First-principles data

We ran optB88-vdW on Ta2Nb2AsP3 [Cm, no. 8] (remark: doubtful) and found that its density of states N(E) averaged over approximately E_F ± 0.2 eV is 0.132 states/eV per atom. We ran DFT-PBEsol on fluorite-type LaH2 [Fm-3m, no. 225] (+1.5% uniaxial strain along [001]) and found that its density of states N(E) averaged over approximately E_F ± 0.2 eV is 0.320 states/eV per atom, its mean carrier speed at the Fermi energy is 5.051 10⁵ m/s, its E_strain is 0.558 meV atom⁻¹ and its uniaxial stress (tension positive) is 0.815 GPa. We ran DFT-PBE on PtNiAl2 [P21, no. 4] (+0.8% biaxial strain in the (010) plane) (remark: doubtful) and found that its density of states N(E) averaged over approximately E_F ± 0.2 eV is 0.227 states/eV per atom. We ran DFT-PBEsol on Mn3PtNi2Sb3 [P3m1, no. 156] (-2% biaxial strain in the (0001) plane) and found that its density of states N(E) averaged over approximately E_F ± 0.2 eV is 0.234 states/eV per atom, its near-E_F spin polarization is 89.62 %, its largest atomic spin magnetic moment is 3.605 μ_B, its E_strain is 8.084 meV atom⁻¹ and its average of the two in-plane principal stresses (tension taken as positive) is -3.841 GPa. We ran DFT-PBE on LuRh2As2 [P4/nmm, no. 129] and found that its density of states N(E) averaged over approximately E_F ± 0.2 eV is 0.501 states/eV per atom. We ran rev-vdW-DF2 on SbBN2 [Amm2] (on the lattice of AlBN2) and found that its density of states N(E) averaged over approximately E_F ± 0.2 eV is 0.516 states/eV per atom and its mean carrier speed at the Fermi energy is 4.754 10⁵ m/s. When Ca2TiMoO6 [Fm-3m, no. 225] is calculated with DFT (LDA), the density of states N(E) averaged over approximately E_F ± 0.2 eV is 0.323 states/eV per atom. When T′-phase La2CuO4 (+0.75% shear strain between [100] and [001]) is calculated with DFT-PBEsol (remark: doubtful), the density of states N(E) averaged over approximately E_F ± 0.2 eV is 0.132 states/eV per atom. When fluorite-type NiSi2 is calculated with DFT (LDA), the density of states N(E) averaged over approximately E_F ± 0.2 eV is 0.293 states/eV per atom and the mean carrier speed at the Fermi energy is 6.697 10⁵ m/s. When Ag3Sb [Pmmn, no. 59] is calculated with DFT-r2SCAN, the density of states N(E) averaged over approximately E_F ± 0.2 eV is 0.209 states/eV per atom. When TaNb2N3 [Amm2, no. 38] (+1.5% uniaxial strain along [100], other dimensions held) is calculated with DFT-PBEsol, the density of states N(E) averaged over approximately E_F ± 0.2 eV is 0.076 states/eV per atom, the E_strain is 5.768 meV atom⁻¹ and the uniaxial stress (tension positive) is 11.87 GPa. When PbSiBi2 [R3m] (on the lattice of PbGeBi2) is calculated with DFT (LDA), the density of states N(E) averaged over approximately E_F ± 0.2 eV is 0.594 states/eV per atom and the mean carrier speed at the Fermi energy is 8.180 10⁵ m/s.